DFT results

cubic Y2O3 (Ia-3), Na on Y's site, on the 8a site with 6 O neighbours at a mean 2.28 Å | DD-RSH-CAM | emission linewidth at 300 K for electron capture by the -1 charge state: 0.73 eV
amorphous SiO₂ with an areal fluorine density of 4.1 atoms/nm², etch step (*O)SiF3 + HF(g) + HF(g) → *OH + HF(g) + SiF4(g) (HF breaking the last Si-O back bond, with a second HF as the proton's relay; once the site has reacted with 1 HF), surface Si with pre-reaction bonds to F of 1.56, 1.57 and 1.57 Å and to O of 1.61 Å, of which the 1.61 Å one breaks, lateral cell area 1.45 nm² | transition-state theory on HSE06-D3(BJ)//r2SCAN+rVV10 with a ωB97M-V cluster correction (remark: r2SCAN+rVV10 missed its lab check on barriers; one patch of a glass that a learned potential made; one site of one small amorphous model; the surface is metastable, as it has a lower form) | base-10 logarithm of the first-order rate constant in s⁻¹ for reaction of the adsorbed reactant at 25 °C: -1.7 | base-10 logarithm of the first-order rate constant in s⁻¹ for reaction of the adsorbed reactant at 250 °C: 3.7 | base-10 logarithm of the first-order rate constant in s⁻¹ for reaction of the adsorbed reactant at 600 °C: 6.5
Al in place of one Sc atom 4.9 Å below the Al/Sc-terminated Al3Sc(111) surface | BEEF-vdW on rescaled rev-vdW-DF2 geometries (remark: the same calculation in rev-vdW-DF2 missed its lab check on pure metals) | E_sub (Al replacing Sc, solid Al and Sc as references): 2.59 eV
substitutional Si at a site 4.6 Å below the Pt(111) surface | rev-vdW-DF2 (remark: this method missed its lab check on pure metals) | E_sub (Si replacing Pt, solid Si and Pt as references): -1.33 eV
clean 2×1-reconstructed Si(001) surface containing rebonded SB steps, reaction SiH2Cl2(g) → SiHCl2* + H* (dissociative adsorption) at the two atoms of the upper terrace's last dimer (bare Si and bare Si), 4.73 nm² surface cell | r2SCAN+rVV10 (remark: the steps were kept buckled, though a level form with spins is lower in some methods) | ΔE_ZPE of the intrinsic activation barrier (adsorbed state → TS): 0.00 eV | ZPE(TS) − ZPE(separated reactants): -0.01 eV | zero-point energy correction to the adsorption energy before reaction: -0.01 eV | ZPE(product) − ZPE(separated reactants): 0.02 eV
CH₃O(ads) → HCHO(ads) + H(ads) on the Ir(211) surface | optB88-vdW//rev-vdW-DF2 (remark: not checked against measurements) | ΔE_rxn (species adsorbed separately): -0.39 eV
surface reaction cyclo[CH(SiH₂)CHCHCHCH](ads) → cyclo[CH(SiH)CHCHCHCH](ads) + H(ads) on ScSi(010) with Sc/Si termination (cell with c < a < b) | RPBE//rev-vdW-DF2 (remark: the program warned about an electronic state) | activation energy from the adsorbed reactant: 0.77 eV
Mo (110), bare, reaction PhNMe2 → C8H10N* + H* (by C-H scission; PhNMe2 = N,N-dimethylaniline), 10 Pa gas pressure, 1.12 nm² cell | transition-state theory on r2SCAN+rVV10 (remark: this method missed its lab check on sticking probabilities) | log₁₀ of the net reaction rate per surface site (s⁻¹) at 150 °C, side reactions ignored: 4.3 | log₁₀ of the net reaction rate per surface site (s⁻¹) at 250 °C, side reactions ignored: 4.3 | log₁₀ of the net reaction rate per surface site (s⁻¹) at 350 °C, side reactions ignored: 4.3 | log₁₀ of the net reaction rate per surface site (s⁻¹) at 450 °C, side reactions ignored: 4.3